Computed values

With DFT (r2SCAN), we obtain for SrLaMg2 (P4/mmm) an interband contribution to ε2 at 0.5 eV of 58, an interband contribution to ε2 at 0.75 eV of 42, an interband contribution to ε2 at 1 eV of 29, an interband contribution to ε2 at 1.25 eV of 23, an interband contribution to ε2 at 1.5 eV of 21 and an interband contribution to ε2 at 2 eV of 13.
With DFT (r2SCAN), we obtain for rocksalt GeS an interband contribution to ε2 at 3 eV of 22 and an interband contribution to ε2 at 5 eV of 5.8.
Calculations on Ni5HfSc4 (P4/mmm) with DFT (r2SCAN) yield an interband contribution to ε2 at 0.5 eV of 23, an interband contribution to ε2 at 0.75 eV of 17, an interband contribution to ε2 at 1 eV of 16, an interband contribution to ε2 at 1.25 eV of 9.1, an interband contribution to ε2 at 1.5 eV of 6.8 and an interband contribution to ε2 at 2 eV of 7.0.
Calculations on Ta3B4 (Immm) with DFT (r2SCAN) yield an interband contribution to ε2 at 3 eV of 15 and an interband contribution to ε2 at 5 eV of 11.
With DFT (r2SCAN), we obtain for PtNb2Ta5 (C2/m) an interband contribution to ε2 at 3 eV of 16 and an interband contribution to ε2 at 5 eV of 13.
Calculations on Be17Zr2 (R-3m) with DFT (r2SCAN) yield an interband contribution to ε2 at 3 eV of 16 and an interband contribution to ε2 at 5 eV of 11.
Calculations on Sn2Rh4YLa (P-6m2) with DFT (r2SCAN) yield an interband contribution to ε2 at 3 eV of 10 and an interband contribution to ε2 at 5 eV of 7.9.
Calculations on ZrGe (Fm-3m) with DFT (r2SCAN) yield an interband contribution to ε2 at 3 eV of 14 and an interband contribution to ε2 at 5 eV of 9.1.
With r2SCAN+rVV10, we obtain for SnInTe2 (R-3m) an interband contribution to ε2 at 0.5 eV of 6.1, an interband contribution to ε2 at 0.75 eV of 46, an interband contribution to ε2 at 1 eV of 11, an interband contribution to ε2 at 1.25 eV of 4.2, an interband contribution to ε2 at 1.5 eV of 11 and an interband contribution to ε2 at 2 eV of 49.
With DFT (r2SCAN), we obtain for Al6Ni6La (Immm) an interband contribution to ε2 at 0.5 eV of 74, an interband contribution to ε2 at 0.75 eV of 54, an interband contribution to ε2 at 1 eV of 45, an interband contribution to ε2 at 1.25 eV of 32, an interband contribution to ε2 at 1.5 eV of 24 and an interband contribution to ε2 at 2 eV of 16.
Calculations on cubic SrSi2 with DFT (r2SCAN) yield an interband contribution to ε2 at 0.5 eV of 2.6, an interband contribution to ε2 at 0.75 eV of 3.0, an interband contribution to ε2 at 1 eV of 3.7, an interband contribution to ε2 at 1.25 eV of 3.7, an interband contribution to ε2 at 1.5 eV of 13 and an interband contribution to ε2 at 2 eV of 24.
With DFT (r2SCAN), we obtain for Pt4Ba2GeAs3 (P-4m2) an interband contribution to ε2 at 0.5 eV of 63, an interband contribution to ε2 at 0.75 eV of 29, an interband contribution to ε2 at 1 eV of 22, an interband contribution to ε2 at 1.25 eV of 19, an interband contribution to ε2 at 1.5 eV of 16 and an interband contribution to ε2 at 2 eV of 11.
With DFT (r2SCAN), we obtain for Pt8Pd2Ge (C2/m) an interband contribution to ε2 at 3 eV of 13 and an interband contribution to ε2 at 5 eV of 5.6.
With DFT (r2SCAN), we obtain for Zr4N3 (C2/m) an interband contribution to ε2 at 0.5 eV of 40, an interband contribution to ε2 at 0.75 eV of 38, an interband contribution to ε2 at 1 eV of 35, an interband contribution to ε2 at 1.25 eV of 32, an interband contribution to ε2 at 1.5 eV of 26 and an interband contribution to ε2 at 2 eV of 26.
Calculations on SrMgZn17 (R3m) with DFT (r2SCAN) yield an interband contribution to ε2 at 0.5 eV of 191, an interband contribution to ε2 at 0.75 eV of 99, an interband contribution to ε2 at 1 eV of 55, an interband contribution to ε2 at 1.25 eV of 43, an interband contribution to ε2 at 1.5 eV of 41 and an interband contribution to ε2 at 2 eV of 33.
Calculations on Bi2In2Au3 (C2/m) with r2SCAN+rVV10 yield an interband contribution to ε2 at 3 eV of 11 and an interband contribution to ε2 at 5 eV of 3.8.
With DFT (r2SCAN), we obtain for Sn3Rh4YSr2 (P-4m2) an interband contribution to ε2 at 0.5 eV of 63, an interband contribution to ε2 at 0.75 eV of 38, an interband contribution to ε2 at 1 eV of 27, an interband contribution to ε2 at 1.25 eV of 24, an interband contribution to ε2 at 1.5 eV of 18 and an interband contribution to ε2 at 2 eV of 16.
Calculations on Zr2FeRh (P4/mmm) with DFT (r2SCAN) yield an interband contribution to ε2 at 0.5 eV of 51, an interband contribution to ε2 at 0.75 eV of 38, an interband contribution to ε2 at 1 eV of 34, an interband contribution to ε2 at 1.25 eV of 32, an interband contribution to ε2 at 1.5 eV of 32 and an interband contribution to ε2 at 2 eV of 22.
With DFT (r2SCAN), we obtain for Pt6VHf (P4/mmm) an interband contribution to ε2 at 0.5 eV of 34, an interband contribution to ε2 at 0.75 eV of 34, an interband contribution to ε2 at 1 eV of 30, an interband contribution to ε2 at 1.25 eV of 27, an interband contribution to ε2 at 1.5 eV of 29 and an interband contribution to ε2 at 2 eV of 33.
With DFT (r2SCAN), we obtain for Ag15InSn4 (P4/mmm) an interband contribution to ε2 at 0.5 eV of 80, an interband contribution to ε2 at 0.75 eV of 36, an interband contribution to ε2 at 1 eV of 24, an interband contribution to ε2 at 1.25 eV of 19, an interband contribution to ε2 at 1.5 eV of 14 and an interband contribution to ε2 at 2 eV of 5.7.
Calculations on Hf3Zr3CoAs2 (P-62m) with DFT (r2SCAN) yield an interband contribution to ε2 at 3 eV of 14 and an interband contribution to ε2 at 5 eV of 11.
Calculations on Ga3Se4 (P-43m) with r2SCAN+rVV10 yield an interband contribution to ε2 at 3 eV of 2.7 and an interband contribution to ε2 at 5 eV of 8.5.
With DFT (r2SCAN), we obtain for CuIrLa2 (P21/m) an interband contribution to ε2 at 0.5 eV of 65, an interband contribution to ε2 at 0.75 eV of 32, an interband contribution to ε2 at 1 eV of 20, an interband contribution to ε2 at 1.25 eV of 18, an interband contribution to ε2 at 1.5 eV of 18 and an interband contribution to ε2 at 2 eV of 16.
With r2SCAN+rVV10, we obtain for Eu2Ba2Sb2O (I4/mmm) an interband contribution to ε2 at 3 eV of 6.8 and an interband contribution to ε2 at 5 eV of 8.1.
Calculations on Y6CP2Se3 (C2/m) with DFT (r2SCAN) yield an interband contribution to ε2 at 0.5 eV of 6.9, an interband contribution to ε2 at 0.75 eV of 3.3, an interband contribution to ε2 at 1 eV of 2.3, an interband contribution to ε2 at 1.25 eV of 1.9, an interband contribution to ε2 at 1.5 eV of 1.7 and an interband contribution to ε2 at 2 eV of 2.6.
With DFT (r2SCAN), we obtain for Ti3AgBa4O12 (Im-3m) an interband contribution to ε2 at 0.5 eV of 15, an interband contribution to ε2 at 0.75 eV of 12, an interband contribution to ε2 at 1 eV of 2.3, an interband contribution to ε2 at 1.25 eV of 2.5, an interband contribution to ε2 at 1.5 eV of 4.0 and an interband contribution to ε2 at 2 eV of 1.4.
Calculations on Zn3Ag2Ca2 (C2/m) with DFT (r2SCAN) yield an interband contribution to ε2 at 3 eV of 4.3 and an interband contribution to ε2 at 5 eV of 3.5.
Calculations on Sn2Ba3Ge4 (C2/m) with DFT (r2SCAN) yield an interband contribution to ε2 at 0.5 eV of 16, an interband contribution to ε2 at 0.75 eV of 11, an interband contribution to ε2 at 1 eV of 11, an interband contribution to ε2 at 1.25 eV of 12, an interband contribution to ε2 at 1.5 eV of 16 and an interband contribution to ε2 at 2 eV of 18.
Calculations on Y3Cu4Si4 (Immm) with DFT (r2SCAN) yield an interband contribution to ε2 at 0.5 eV of 69, an interband contribution to ε2 at 0.75 eV of 43, an interband contribution to ε2 at 1 eV of 30, an interband contribution to ε2 at 1.25 eV of 21, an interband contribution to ε2 at 1.5 eV of 14 and an interband contribution to ε2 at 2 eV of 10.
Calculations on InTi2HfN (P4/mmm) with DFT (r2SCAN) yield an interband contribution to ε2 at 0.5 eV of 58, an interband contribution to ε2 at 0.75 eV of 40, an interband contribution to ε2 at 1 eV of 31, an interband contribution to ε2 at 1.25 eV of 23, an interband contribution to ε2 at 1.5 eV of 18 and an interband contribution to ε2 at 2 eV of 16.
With r2SCAN+rVV10, we obtain for AgBa2Sb (Amm2) an interband contribution to ε2 at 3 eV of 9.2 and an interband contribution to ε2 at 5 eV of 6.1.
Calculations on SrIrZn2 (Cmcm) with DFT (r2SCAN) yield an interband contribution to ε2 at 3 eV of 8.5 and an interband contribution to ε2 at 5 eV of 4.1.